Calculated properties

compound; space group; system; method; remark; result
Ti4Rh5Al; P4/mmm; (101) surface, 11.5 Å film; HSE06; -; DOS near EF (about ±0.2 eV) 0.292 states/eV per atom
(100) YPd2Ge2 surface; I4/mmm; film thickness 6.3 Å; r2SCAN+SOC; -; DOS near EF (about ±0.2 eV) 0.755 states/eV per atom
(010) Pt2Cu surface; Cmcm; film thickness 11.5 Å; LDA; -; DOS near EF (about ±0.2 eV) 1.481 states/eV per atom
(0001) BaMg3 surface; P6_3/mmc; film thickness 10.7 Å; HSE06; -; DOS near EF (about ±0.2 eV) 0.760 states/eV per atom
YZn4Ga2; Cmmm; -; GGA-PBEsol; -; DOS near EF (about ±0.2 eV) 0.281 states/eV per atom
(100) YAu3Ga2 surface; C2/m; film thickness 15.2 Å; HSE06; doubtful; DOS near EF (about ±0.2 eV) 0.300 states/eV per atom
(11-20) CoCu5Sn6 surface; R-3; film thickness 10.6 Å; LDA; doubtful; DOS near EF (about ±0.2 eV) 0.648 states/eV per atom
(010) InSbTe4 surface; C2/m; film thickness 8.6 Å; LDA; -; DOS near EF (about ±0.2 eV) 0.573 states/eV per atom
(110) CuInSn2 surface; P4/mmm; film thickness 4.5 Å; HSE06; doubtful; DOS near EF (about ±0.2 eV) 0.481 states/eV per atom
Hf3ZrCN2; R3m; -; HSE06; -; DOS near EF (about ±0.2 eV) 0.438 states/eV per atom
(110) Mo2Pd3 surface; I4/mmm; film thickness 7.7 Å; SCAN+rVV10; -; DOS near EF (about ±0.2 eV) 0.869 states/eV per atom
CrPd3Cu3; -; (0001)-oriented film, ~11 Å thick, indexed on the ordered crystal's axes, outermost Cr replaced by Ti; GGA-PBEsol; -; "DOS near EF (about ±0.2 eV) 0.671 states/eV per atom; degree of spin polarisation around EF 14.57 %; highest spin moment of any atom 2.988 Bohr magnetons"
TiSe2; R-3m; sheet, 2 layers; optB88-vdW; -; DOS near EF (about ±0.2 eV) 0.296 states/eV per atom
(001) Ta3GeSi5 surface; C2; film thickness 19.8 Å; rev-vdW-DF2; -; DOS near EF (about ±0.2 eV) 0.524 states/eV per atom
(001) strontium mononitride surface; C2/m; film thickness 19.9 Å; optB88-vdW; -; DOS near EF (about ±0.2 eV) 0.588 states/eV per atom
(100) SrMnGe surface; P4/nmm; film thickness 4.0 Å; HSE06; -; "DOS near EF (about ±0.2 eV) 0.314 states/eV per atom; degree of spin polarisation around EF 5.00 %; highest spin moment of any atom 4.061 Bohr magnetons"
(100) RhPd3 surface; I4/mmm; film thickness 5.8 Å; HSE06; -; "DOS near EF (about ±0.2 eV) 0.398 states/eV per atom; degree of spin polarisation around EF -32.56 %; highest spin moment of any atom 1.602 Bohr magnetons"
V3S2; I4/mmm; nanosheet, layer number N = 1; rev-vdW-DF2; doubtful; DOS near EF (about ±0.2 eV) 0.584 states/eV per atom
(110) RuPdGa2 surface; Fm-3m; film thickness 8.5 Å; r2SCAN+SOC; -; DOS near EF (about ±0.2 eV) 0.468 states/eV per atom
MnP-type platinum silicide; -; -; r2SCAN+rVV10; -; DOS near EF (about ±0.2 eV) 0.229 states/eV per atom
Co2AlGe2; -; (0001) film, about 9 Å thick (on the ordered crystal's own axes); rVV10; -; DOS near EF (about ±0.2 eV) 0.474 states/eV per atom
TiAl3; -; (111) film, about 11 Å thick, with Pt for the outermost Al; GGA-PBEsol; -; DOS near EF (about ±0.2 eV) 0.677 states/eV per atom
(110) Y2PdGa surface; Fm-3m; film thickness 9.9 Å; HSE06; -; DOS near EF (about ±0.2 eV) 0.329 states/eV per atom
ScPtNiGa; P-6m2; -; HSE06; -; DOS near EF (about ±0.2 eV) 0.528 states/eV per atom